Within r²SCAN, amorphous FeScB alloy (atomic ratio Fe:Sc:B = 73:13:14) (remark: a learned potential made the glass; this method failed its lab check) is found to have a κ_lat at T = 300 K of 0.82 W m-1 K-1.
amorphous Co62Cr20Si18 was studied in r²SCAN (remark: a learned potential made the glass; some cells are partly ordered; this method failed its lab check), where its κ_lat at T = 300 K equals 0.89 W m-1 K-1.
amorphous FeNbB alloy (atomic ratio Fe:Nb:B = 68:9:23) was studied in r²SCAN (remark: a learned potential made the glass; this method failed its lab check), where its κ_lat at T = 300 K equals 0.83 W m-1 K-1.
amorphous Co75Si15Nb10 was studied in r²SCAN (remark: a learned potential made the glass; some cells are partly ordered; this method failed its lab check), where its κ_lat at T = 300 K equals 0.86 W m-1 K-1.
amorphous Ni₄Si alloy was studied in r²SCAN (remark: a learned potential made the glass; some cells are partly ordered; this method failed its lab check), where its κ_lat at T = 300 K equals 0.94 W m-1 K-1.
amorphous FePC alloy (atomic ratio Fe:P:C = 75:15:10) was studied in r²SCAN (remark: a learned potential made the glass; this method failed its lab check), where its κ_lat at T = 300 K equals 0.82 W m-1 K-1.
Within r²SCAN, amorphous Co72Ta12B11Fe5 (remark: a learned potential made the glass; this method failed its lab check) is found to have a κ_lat at T = 300 K of 0.76 W m-1 K-1.
amorphous CoFeB alloy (atomic ratio Co:Fe:B = 75:10:15) was studied in r²SCAN (remark: a learned potential made the glass; this method failed its lab check), where its κ_lat at T = 300 K equals 0.96 W m-1 K-1.
amorphous FeTaB alloy (atomic ratio Fe:Ta:B = 72:8:20) was studied in r²SCAN (remark: a learned potential made the glass; this method failed its lab check), where its κ_lat at T = 300 K equals 0.73 W m-1 K-1.
amorphous NiWP alloy (atomic ratio Ni:W:P = 78:8:14) was studied in r²SCAN (remark: a learned potential made the glass; this method failed its lab check), where its κ_lat at T = 300 K equals 0.85 W m-1 K-1.
Within r²SCAN, amorphous Co66B23P11 (remark: a learned potential made the glass; this method failed its lab check) is found to have a κ_lat at T = 300 K of 0.85 W m-1 K-1.
amorphous CoBC alloy (atomic ratio Co:B:C = 66:28:6) was studied in r²SCAN (remark: a learned potential made the glass; this method failed its lab check), where its κ_lat at T = 300 K equals 0.89 W m-1 K-1.
amorphous FeZrBC alloy (atomic ratio Fe:Zr:B:C = 65:15:11:9) was studied in r²SCAN (remark: a learned potential made the glass; this method failed its lab check), where its κ_lat at T = 300 K equals 0.76 W m-1 K-1.
Within r²SCAN, amorphous NiB alloy (atomic ratio Ni:B = 81:19) (remark: a learned potential made the glass; this method failed its lab check) is found to have a κ_lat at T = 300 K of 1 W m-1 K-1.
Within r²SCAN, amorphous FeBC alloy (atomic ratio Fe:B:C = 73:22:5) (remark: a learned potential made the glass; this method failed its lab check) is found to have a κ_lat at T = 300 K of 0.90 W m-1 K-1.
Within r²SCAN, amorphous Co55B22Hf18Sc5 (remark: a learned potential made the glass; this method failed its lab check) is found to have a κ_lat at T = 300 K of 0.52 W m-1 K-1.
amorphous FeCoP alloy (atomic ratio Fe:Co:P = 68:9:23) was studied in r²SCAN (remark: a learned potential made the glass; this method failed its lab check), where its κ_lat at T = 300 K equals 0.86 W m-1 K-1.
amorphous FeGaB alloy (atomic ratio Fe:Ga:B = 62:17:21) was studied in r²SCAN (remark: a learned potential made the glass; this method failed its lab check), where its κ_lat at T = 300 K equals 0.79 W m-1 K-1.
Within r²SCAN, amorphous NiSiBP alloy (atomic ratio Ni:Si:B:P = 82:6:6:6) (remark: a learned potential made the glass; this method failed its lab check) is found to have a κ_lat at T = 300 K of 0.94 W m-1 K-1.
amorphous FeZrSc alloy (atomic ratio Fe:Zr:Sc = 69:19:12) was studied in r²SCAN (remark: a learned potential made the glass; this method failed its lab check), where its κ_lat at T = 300 K equals 0.71 W m-1 K-1.
Within r²SCAN, a-CoFeBP (atomic ratio Co:Fe:B:P = 41:15:24:20) (remark: a learned potential made the glass; this method failed its lab check) is found to have a κ_lat at T = 300 K of 0.78 W m-1 K-1.
Within r²SCAN, amorphous CoB alloy (atomic ratio Co:B = 74:26) (remark: a learned potential made the glass; this method failed its lab check) is found to have a κ_lat at T = 300 K of 0.92 W m-1 K-1.
amorphous FeCoB alloy (atomic ratio Fe:Co:B = 68:22:10) was studied in r²SCAN (remark: a learned potential made the glass; some cells are partly ordered; this method failed its lab check), where its κ_lat at T = 300 K equals 0.96 W m-1 K-1.
Within r²SCAN, a-Co0.72Ta0.11Fe0.1B0.07 (remark: a learned potential made the glass; this method failed its lab check) is found to have a κ_lat at T = 300 K of 0.75 W m-1 K-1.